Calculated properties

| formula | symmetry | case | functional | remark | result |
|---|---|---|---|---|---|
| NiPd | C2/m, no. 12 | - | EAM (force field) | - | frequency of the lowest Γ-point optical mode (negative values denote imaginary frequencies) 85.77 cm⁻¹ |
| TiZrHf₂Cl₁₂ | P3̄1m, no. 162 | - | PBE+D3(BJ) | - | formation energy -1.82 eV per atom |
| B1 potassium iodide | - | neutral O interstitial, 32-atom cell, K-rich growth conditions | DFT-LDA | doubtful: it includes the strain energy of another functional's geometry | defect formation energy 0.11 eV |
| rutile vanadium(IV) oxide (100) | - | t_film = 9.1 Å | DFT (PBEsol) | - | electronic density of states near the Fermi level (within about 0.2 eV) 0.411 states/eV per atom; spin polarisation of the electronic states near the Fermi level 90.19 %; maximum local spin moment 1.313 μB |
| CoAg | R-3m | (11-20) surface, 8.1 Å film | DFT (PBE) | - | mean NN distance 2.505 Å; height difference between the highest and lowest nuclei in the film 7.118 Å; shortest interatomic distance 2.286 Å |
| Cd2ZnS2Se | Imm2 | (010) surface, 4.1 Å film | DFT (PBE) | - | mean NN distance 2.410 Å; height difference between the highest and lowest nuclei in the film 4.744 Å; shortest interatomic distance 2.324 Å |
| MoTi | Cmmm, no. 65 | - | DFT (PBE) | doubtful: it includes the strain energy of another functional's geometry | formation energy -0.04 eV per atom |
| CuSn | - | (101̄0)-oriented film, ~11 Å thick, outermost Sn replaced by Bi | DFT (PBE) | - | E_vac − E_F 4.12 eV |
| hafnium mononitride (HfN) | P6₃/mmc, no. 194 | neutral N vacancy, supercell size: 36 atoms | DFT (PBEsol) | - | mean outward displacement of first-shell atoms from the defect site 0.026 Å; maximum host-atom displacement 0.071 Å |
| CdNa₂Cl₄ (010) | Pbam, no. 55 | t_film = 17.7 Å | DFT (PBE) | doubtful: it includes the strain energy of another functional's geometry | surface energy 0.18 J m⁻² |
| Pb₅Sn₂GeTe₂Se₆ | Cm, no. 8 | - | PET-MAD-S 1.6 (machine-learned potential) | doubtful: it includes the strain energy of another functional's geometry | mixing energy relative to SnGe₃TeSe₃ and SnPb₃TeSe₃ in the Pm structure 14.77 meV/atom |
| Mo2CoAl | F-43m | neutral Mo vacancy (next to 4 Co and 4 Mo), 32-atom cell | DFT (PBE) | - | mean outward displacement of first-shell atoms from the defect site -0.050 Å; maximum host-atom displacement 0.215 Å |